{"formula": "trigonal GaScYN3", "sg": "P3m1", "xc": "PET-OMAD-S (machine-learned potential)", "volume [Å³ per atom]": 11.6}